formula & space group & method & shear modulus [GPa] & Young's modulus [GPa] & Poisson ratio & density [g/cm³] & hydrostatic bulk modulus [GPa] & universal anisotropy index \\
\hline
Mg₂Ta₂FeCoIr₂ & P-4m2 & r²SCAN & 88.8 & 227 & 0.28 & 12.8 & 171 & 0.54 \\
RbLuZnS₃ & Cmcm & r²SCAN+rVV10 & 23.1 & 56.9 & 0.23 & 4.80 & 33.4 & 1.9 \\